DFT results

Calculations on Ir2AlGa (Fm-3m, #225) with DFT (PBEsol) yield a volume of 13.6 Å³/atom.